First-principles data

formula	system	method	remark	max. Ti-C bond length (adsorbate) [Å]	r(C–C) within the adsorbate [Å]	d_Ti–Cl of the adsorbed species [Å]
TiCpCl3 adsorbed on Al-terminated Al3Ti(110) precovered with 7.1 CH3 per nm²	in-plane cell area 1.4 nm²	rev-vdW-DF2	an adsorbed state may be short-lived; the layer has a lower arrangement that the search missed; the layer is metastable	2.37	1.42	2.23